When La₂TaSbO₈ (Cm, monoclinic) is calculated with DFT (PBEsol), the mean electron mass is 1.47 electron masses.
When a neutral Mg vacancy in MgZn3O4 (P-43m) (32-atom cell) is calculated with DFT (PBE), the mean outward shift of the defect site's first shell of neighbours is 0.211 Å and the largest shift of a host atom is 0.211 Å.
When AlSe (C2/m, monoclinic) is calculated with r²SCAN+D4, the hole mass (harmonic mean over directions) is 0.479 m_e.
We ran WC on the neutral Na vacancy (Vac_Na) in NaVO₂ (C2/m, monoclinic) (under +1.5% of biaxial strain in the (001) plane ({0001} on the underlying hexagonal axes), 36-atom cell) (remark: not the ground state) and found that its net spin moment of the cell is 17 μB and its largest spin moment on one atom is 1.805 μB.
We ran HSE03 on the (1 1 0) face of Nb₄CrN₅ (I4/mmm, tetragonal) (8.6 Å film) (remark: not the ground state) and found that its net moment is 0.31 μB per atom.
We ran PET-OMAD-S (machine-learned potential) on the (0 1 0) face of GeSi₂N₄ (P2₁/m, monoclinic) (4.4 Å film) and found that its surface energy is 2.66 J/m².
We ran DFT (LDA) on the (1 1 0) face of MnAl (P4/mmm, tetragonal) (11.6 Å film) and found that its work function is 4.72 eV.
When Ga₂ScAlO₆ (P1, triclinic) is calculated with DFT (PBEsol) (remark: doubtful), the hole mass (harmonic mean over directions) is 3.292 m_e.